First-principles data

Crystal	Symmetry	Functional	Result
orthorhombic HfV2O6	C222	DFT (r2SCAN)	density of states N(E) averaged over approximately EF ± 0.2 eV 0.180 states/eV per atom; spin polarization ratio near the Fermi energy 100 %; maximum spin magnetic moment on a single atom 0.998 μ_B
rhombohedral TaNbC2	R-3m	DFT (LDA)	density of states N(E) averaged over approximately EF ± 0.2 eV 0.331 states/eV per atom; average vF 7.639 10⁵ m/s